First-principles data

SevenNet-l3i5 (machine-learned potential) predicts that Ca₂O₈Si₃ (C2/m) has a bulk modulus B0 of 143 GPa.